DFT results

Crystal & Space group & System & Theory & Remark & Result \\
\hline
H-transfer step from adsorbed SiHF2 to the Rh(111) surface, SiHF2* → SiF2* + H* & - & - & rev-vdW-DF2 & not checked against measurements & reaction energy with each species adsorbed separately -1.04 eV \\
amorphous gallium-zinc oxide (1:1 Ga:Zn) & - & Zn atom (neighbours O at 1.88, 1.89 and 1.96 Å; nearest metal Ga at 2.89 Å; 3.06 Å from the defect) at an O vacancy (charge +2; the missing O was bonded to 2 Ga and 2 Zn; nearest metals Ga at 2.5 Å, Zn at 2.6 Å, Zn at 3.0 Å, Ga at 3.1 Å and Zn at 3.1 Å) & LAK ΔSCF on r2SCAN geometries & not checked against measurements; a learned potential made the glass; without the cell's charged background, about 0.2 eV higher per unit of positive charge & Zn 2p core-level binding energy shift relative to the Zn average in the defect-free film 1.19 eV \\
OsAl & Pm-3m & N migration by the interstitial mechanism & r2SCAN+rVV10 on rescaled r2SCAN geometries & not checked against measurements & migration energy for three-dimensional diffusion excluding zero-point energy 1.94 eV; Em for 3D diffusion (incl. r2SCAN ZPE) 1.92 eV \\
amorphous oxide with a metal composition of In:Ga:Zn = 1:1:2 & - & O atom (bonded to 1 In and 3 Zn; 2.90 Å from the defect) at an O vacancy (charge 0; the missing O was bonded to 1 Ga and 3 Zn; nearest metals Ga at 1.4 Å, Zn at 1.7 Å, Zn at 2.0 Å, Zn at 2.2 Å and In at 2.9 Å) & LAK on r2SCAN geometries & such values missed their lab check; a learned potential made the glass & ¹⁷O quadrupole coupling constant (C_Q) -1.39 MHz \\